DFT results

compound, space group, system, functional, remark, result
"thermal ALD of Rh on Rh(111) from [RhCl(PF3)2]2, then N2H4", -, "doses: 10 Pa for 2 s then 100 Pa for 10 s, with 5 s purges", a mean-field microkinetic model on optB88-vdW//rev-vdW-DF2 (worse than guessing on published processes), this model missed its lab check, onset temperature of the ALD window in a scan from 50 to 400 °C 175 °C; T_max of the ALD window (temperature scan from 50 to 400 °C) 400 °C
the gas-phase dissociative electron attachment e⁻ + PtS2 → PtS⁻ + S, -, -, B2GP-PLYP-D3(BJ)//ωB97X-D3(BJ), not checked against measurements, 0 K thermochemical limit for the reaction 1.18 eV
*Mo(NH)(OH)Cl → *Mo(NH)Cl + *OH on β-Mo2N(001) (Mo/N-terminated), -, -, harmonic transition-state theory on r²SCAN+rVV10//rev-vdW-DF2, the same calculation in rev-vdW-DF2 missed its lab check on barriers, "log₁₀ of the forward rate constant kf (s⁻¹) at 200 °C 5.6; log₁₀ of the forward rate constant kf (s⁻¹) at 300 °C 6.9; log₁₀ of the forward rate constant kf (s⁻¹) at 400 °C 7.8; lg(k_rev/s⁻¹) at 300 °C, site-normalised, unit coverages 9.6"
"SiH4 adsorbed on Si(100)-(2×1), with one H on each dimer atom", -, "coverage 0.85 per nm², intact", ωB97M-V//r²SCAN+rVV10, not checked against measurements, adsorbate binding energy Eb (more negative = stronger binding) -0.27 eV
bixbyite indium sesquioxide, Ia-3, "Os_In, in its lowest form at each charge", hybrid DFT (HSE06), the supercell may bias an open shell's anisotropy; not checked against measurements, "ΔE_form at ε_vol = -1.5% (hydrostatic), q = +2, EF at VBM -52 meV; ΔE_form at ε_vol = +1.5% (hydrostatic), q = +2, EF at VBM 48 meV; formation energy shift for q = +2 at EF = EV under -2% in-plane biaxial strain on (001), energetically preferred orientation -2 meV; formation energy shift for q = +2 at EF = EV under +2% in-plane biaxial strain on (001), energetically preferred orientation 121 meV; formation enthalpy change of the defect in charge state +2 with uniaxial loading along [110] to -1% strain, preferred orientation, Fermi energy at the valence-band edge -18 meV; formation enthalpy change of the defect in charge state +2 with uniaxial loading along [110] to +1% strain, preferred orientation, Fermi energy at the valence-band edge -1 meV"
amorphous indium-gallium oxide (1:1 In:Ga), -, "In atom (bonded to 6 O; 3.55 Å from the defect) at an O vacancy holding one H (charge +1; as H on metal; the missing O was bonded to 2 In and 1 Ga; nearest metals In at 1.8 Å, In at 2.0 Å, Ga at 2.8 Å, In at 3.6 Å and Ga at 3.7 Å)", LAK on r²SCAN geometries, "such values missed their lab check, which had only other elements; a learned potential made the glass; includes a lasting rearrangement of the glass", quadrupole coupling constant C_Q of ¹¹⁵In -128 MHz
AlN, P63mc, "wurtzite structure, in uniaxial strain normal to (0001), lateral lattice held", DFT (r2SCAN), -, longitudinal elastic constant CL in the small-strain limit 386 GPa
"loss of one F atom from adsorbed WF2 to the W(110) surface, leaving WF* and F*", -, -, rev-vdW-DF2, this method missed its lab check, transition-state energy relative to the adsorbed reactant 0.71 eV
hexagonal BaGe3, P6_3/mmc, r2SCAN structure, r²SCAN + Boltzmann transport with a constant mean free path, not checked against measurements, "transverse orbital magnetoresistance Δρ/ρ at Bλ = 100 T nm (averaged over three axes) 1.3 %; transverse orbital magnetoresistance Δρ/ρ at Bλ = 1000 T nm (averaged over three axes) 28 %; longitudinal Lorentz-force magnetoresistance Δρ/ρ0 (three-axis mean, B × mean free path = 100 T nm) 0.65 %; longitudinal Lorentz-force magnetoresistance Δρ/ρ0 (three-axis mean, B × mean free path = 1000 T nm) 13 %"
anatase TiO2, -, "(100) film at +3% biaxial strain, space group Imma, the ideal anatase cell's axes, single domain at 0 K and fixed strain", DFT (PBEsol), the same calculation in r2SCAN+rVV10 missed its lab check, average total (electronic + ionic) dielectric constant 76.9; static dielectric constant perpendicular to the film 47.9; static dielectric constant along a 47.9; b-axis static dielectric constant 153; static dielectric constant along c 29.6
a-In-Ga-O (In:Ga = 1:5) containing an Cl_i defect, -, "at a site where it rests at charge -1 as a chloride ion, with Cl bonded to Ga at 2.38 Å, Ga at 2.56 Å, Fermi level at the conduction band minimum, against ½Cl2", HSE06 (relaxed in HSE06), a learned potential made the glass; not checked against measurements; one site in one model; includes a lasting rearrangement of the glass, formation energy in charge state -1 -0.78 eV
gas-phase dissociation AsH2(NEt2) → AsH(NEt2) + H, -, -, ωB97M-V//ωB97X-D3(BJ), not checked against measurements, "bond strength (BDE, 0 K) 2.79 eV"
gaseous RuI(CO)⁺, -, "triplet, cation of: carbonyliodoruthenium", r²SCAN-D4//ωB97X-D3(BJ), "the singlet is spin-contaminated, so the true gap is probably about twice this", ΔE(triplet → singlet) excluding zero-point energy 0.18 eV
electron-induced dipolar dissociation of gaseous IrO2H into O⁻ and Ir(O)H⁺, -, -, r²SCAN-D4//ωB97X-D3(BJ), not checked against measurements, 0 K thermochemical limit for the reaction 13.98 eV
SiMe3(NMe2) adsorbed on a free monolayer of h-BN, -, "coverage 0.74 per nm², intact", HSE06-D3//r²SCAN+rVV10, not checked against measurements, adsorbate binding energy Eb (more negative = stronger binding) -0.55 eV
a-InGaZnO (In:Ga:Zn = 1:1:4), -, "O atom (neighbours Ga at 1.81 Å (which has 3 O), Zn at 1.99 Å (4 O), In at 2.11 Å (6 O); 2.96 Å from the defect) at an O vacancy (charge +1; the missing O was bonded to 1 Ga and 2 Zn; nearest metals Zn at 1.8 Å, Ga at 1.9 Å, Zn at 2.3 Å, Zn at 3.5 Å and Zn at 3.6 Å)", LAK on r²SCAN geometries, not checked against measurements; a learned potential made the glass; this form is never the stable one in HSE06, isotropic ¹⁷O hyperfine constant a_iso -58.8 MHz; principal ¹⁷O HFCC (smallest in magnitude) -41.6 MHz; ¹⁷O hyperfine coupling Ayy (intermediate-magnitude principal value) -42.5 MHz; ¹⁷O hyperfine coupling Azz (largest-magnitude principal value) -92.2 MHz